DFT results

Within PBEsol, NbRu3Si2 in P4/mmm (remark: doubtful) is found to have a density of states within about 0.4 eV of the Fermi level of 0.530 states/eV per atom.
Within HSE06, the neutral Si vacancy (next to 6 Cu, 2 Hf and 1 Ti) in Hf2TiCu4Si4 in C2/m (cell size N_atoms = 33) is found to have a density of states within about 0.4 eV of the Fermi level of 0.344 states/eV per atom.
Ir substituting for Nb (site 1 of 3) in Nb5Si3 in Fmmm (1 in 20) was studied in r2SCAN, where its density of states within about 0.4 eV of the Fermi level equals 0.437 states/eV per atom.
Within r2SCAN+rVV10, a neutral Zr-on-Pb antisite defect in Zr5Pb3Sb in P6_3/mcm (cell size N_atoms = 36) is found to have a density of states within about 0.4 eV of the Fermi level of 0.560 states/eV per atom.
Ru2RhCo5 in P3m1 was studied in HSE06, where its density of states within about 0.4 eV of the Fermi level equals 0.422 states/eV per atom, its spin polarisation near the Fermi level equals -25.78 % and its largest spin moment on one atom equals 2.300 μB.
Substitutional Pd on the Ag site in MnAu2Ag in I-4m2 (1 of 9 replaced) was studied in r2SCAN, where its density of states within about 0.4 eV of the Fermi level equals 0.326 states/eV per atom, its spin polarisation near the Fermi level equals -19.45 %, its net spin moment of the cell equals 40.27 μB and its largest spin moment on one atom equals 4.400 μB.
Within optB86b-vdW, Ti5Al11 in P4mm is found to have a density of states within about 0.4 eV of the Fermi level of 0.474 states/eV per atom.
Within HSE06, substitutional S on the Se site (next to 3 Cr and 1 Mn) in AgCr4MnSe8 in I-4m2 (1 of 16 replaced) is found to have a density of states within about 0.4 eV of the Fermi level of 0.203 states/eV per atom, a spin polarisation near the Fermi level of 61.17 %, a net spin moment of the cell of 32.01 μB and a largest spin moment on one atom of 4.421 μB.
Substitutional Fe on the Cr site (site 2 of 2) in Cr3C2 in Cmcm (1 of 18 replaced) was studied in LDA, where its density of states within about 0.4 eV of the Fermi level equals 0.807 states/eV per atom.
Within r2SCAN, Sn4SeS4 in I4/m is found to have a density of states within about 0.4 eV of the Fermi level of 0.373 states/eV per atom and an energy of mixing from Sn4S5 and Sn4Se5 in the I4/m structure of -2.103 meV/atom.
Au substituting for Pd in ScPdP in P31m (1 in 9) was studied in r2SCAN+SOC (remark: doubtful: the average over energy may be far from the value at the Fermi level itself, and can even change the other way), where its density of states within about 0.4 eV of the Fermi level equals 0.195 states/eV per atom.
Within HSE06, Ni3PdAu3In2 in Cm is found to have a density of states within about 0.4 eV of the Fermi level of 0.336 states/eV per atom and an energy of mixing from Pd4Au3In2 and Ni4Au3In2 in the C2/m structure of 19.59 meV/atom.
Within HSEsol, ScPdNiSi3 in C2/m is found to have a density of states within about 0.4 eV of the Fermi level of 0.297 states/eV per atom.
Within PBEsol, substitutional Al on the Ge site in V6IrGe in Pm-3 (1 of 4 replaced) is found to have a density of states within about 0.4 eV of the Fermi level of 1.016 states/eV per atom.
The neutral Pd vacancy (10-fold site) in Ca2Pd6Ge3 in P31m (cell size N_atoms = 33) was studied in HSE03, where its density of states within about 0.4 eV of the Fermi level equals 0.403 states/eV per atom.
A neutral interstitial H atom in AlB2-type BaGa2 (cell size N_atoms = 24) was studied in LDA, where its density of states within about 0.4 eV of the Fermi level equals 0.584 states/eV per atom.